{"formula": "Y2InN3", "sg": "P-3m1, No. 164", "xc": "PET-MAD-S 1.6 (machine-learned potential)", "E_f [eV per atom]": -1.32}